Simulation summary

Calculations on the recoil ejection of H from the surface of H-terminated Si(110) with an additional 6.4 H per nm² (hydrogen at the very top of the slab, attached through 1 H–Si bond, recoiling perpendicularly outward, 0 K, 1.25 nm² cell) with r²SCAN molecular dynamics (remark: this method missed its lab check on differences between elements' cohesive energies) yield a threshold recoil energy E_th of 3.95 eV and a threshold recoil energy / frozen-atom removal energy of 1.03.
With r²SCAN molecular dynamics, we obtain for the recoil ejection of CuS from the surface of initially clean Cu(111) with 1.5 S atoms added per nm² (kick along the outward normal to the group CuS as a whole with ligands that it shared with its neighbours, which has 9 Cu-Cu and 2 S-Cu bonds to the surface and whose Cu lies 1.60 Å below the highest atom, 0.66 nm² cell at 0 K) (remark: this method missed its lab check on differences between elements' cohesive energies; the threshold for a recoil of one of its atoms alone could be quite different) a threshold recoil energy E_th of 8.75 eV and a threshold recoil energy / frozen-atom removal energy of 1.40.
Calculations on the recoil ejection of F from the surface of initially clean Mo(110) with 4.8 F atoms added per nm² (F recoil perpendicular to and away from the surface, outermost site, 3 F–Mo surface bonds, cell area 0.84 nm², 0 K) with r²SCAN molecular dynamics (remark: this method missed its lab check on differences between elements' cohesive energies; the fragment may still share charge with the slab where its flight was stopped) yield a threshold recoil energy E_th of 5.45 eV and a threshold recoil energy / frozen-atom removal energy of 1.03.
Calculations on the recoil ejection of F from the surface of fluorinated rutile SnO2(110), with 4.7 terminal F and 4.7 bridging F per nm² (fluorine at the very top of the slab, attached through 1 F–Sn bond, recoiling perpendicularly outward, 0 K, 1.29 nm² cell) with r²SCAN molecular dynamics (remark: not checked against measurements; not converged with the k-mesh) yield a threshold recoil energy E_th of 4.53 eV and a threshold recoil energy / frozen-atom removal energy of 1.04.
With r²SCAN molecular dynamics, we obtain for the recoil ejection of HfCl2 from the surface of hydroxylated monoclinic HfO2(-111), with 2.3 terminal OH and 2.3 bridging OH per nm², then modified (OH replaced by Cl: 3.1 per nm²) (kick along the outward normal to the group HfCl2 as a whole with ligands that it shared with its neighbours, which has 5 Hf-O and 3 Cl-Hf bonds to the surface and whose Hf lies 1.83 Å below the highest atom, 1.31 nm² cell at 0 K) (remark: not checked against measurements; may be off, as the trajectory didn't conserve energy well; the threshold for a recoil of one of its atoms alone could be quite different) a threshold recoil energy at which the Hf leaves as HfCl₂O of 17.9 eV.
With r²SCAN molecular dynamics, we obtain for the recoil ejection of H from the surface of (0001) face of β-Si₃N₄ with 6.0 × 10¹⁴ OH/cm² and 6.0 × 10¹⁴ NH/cm² (H bonded to 1 surface N atom and 0.69 Å lower than the highest atom, initial velocity along the outward normal, 1.50 nm² supercell, T = 0 K) (remark: not checked against measurements) a threshold recoil energy E_th of 5.26 eV and a threshold recoil energy / frozen-atom removal energy of 1.08.
With r²SCAN molecular dynamics, we obtain for the recoil ejection of Br from the surface of hydroxylated α-Al2O3(0001), with 15.3 bridging OH per nm², then modified (OH replaced by Br: 0.7 per nm²) (bromine at the very top of the slab, attached through 1 Br–Al bond, recoiling perpendicularly outward, 0 K, 1.37 nm² cell) (remark: not checked against measurements; it probably comes clear as an ion, and the cost of making it neutral is counted) a threshold recoil energy E_th of 5.47 eV and a threshold recoil energy / frozen-atom removal energy of 1.13.
Calculations on the recoil ejection of Pt from the surface of bare Pt(100) slab (surface-normal outward recoil of the topmost Pt (8 Pt-Pt bonds to the surface), lateral cell 1.23 nm², 0 K) with r²SCAN molecular dynamics (remark: this method missed its lab check on differences between elements' cohesive energies) yield a threshold recoil energy E_th of 7.11 eV and a threshold recoil energy / frozen-atom removal energy of 1.08.
With r²SCAN molecular dynamics, we obtain for the recoil ejection of GeO from the surface of surface formed when 0.8 O atoms per nm² are added to clean Ge(100) with p(2×2) dimer buckling (kick along the outward normal to the group GeO as a whole with ligands that it shared with its neighbours, which has 2 Ge-Ge and 1 O-Ge bonds to the surface and whose Ge lies 0.07 Å below the highest atom, 1.28 nm² cell at 0 K) (remark: this method missed its lab check on differences between elements' cohesive energies; a weaker kick sends it skimming sideways, and might free it in the end; the threshold for a recoil of one of its atoms alone could be quite different) a threshold recoil energy E_th of 5.22 eV and a threshold recoil energy / frozen-atom removal energy of 1.17.
Calculations on the recoil ejection of O from the surface of chlorinated rutile TiO2(110), with 2.6 terminal Cl and 2.6 bridging Cl per nm² (kick along the outward normal to the O atom, which has 2 O-Ti bonds to the surface and lies 1.26 Å below the highest atom, 1.15 nm² cell at 0 K) with r²SCAN molecular dynamics (remark: not checked against measurements) yield a threshold recoil energy E_th of 8.29 eV and a threshold recoil energy / frozen-atom removal energy of 1.05.
With r²SCAN molecular dynamics, we obtain for the recoil ejection of AlCl2 from the surface of initially clean Al(110) with 8.9 Cl atoms added per nm² (T = 0 K, supercell area 0.90 nm², outward normal recoil of the whole AlCl₂ species, with its Al atom 1.66 Å deeper than the topmost atom and 2 Al–Cl bonds to the surface) (remark: this method missed its lab check on differences between elements' cohesive energies; may be off, as the trajectory didn't conserve energy well; it passes close to another atom; the threshold for a recoil of one of its atoms alone could be quite different) a threshold recoil energy at which the Al leaves as AlCl₃ of 3.06 eV.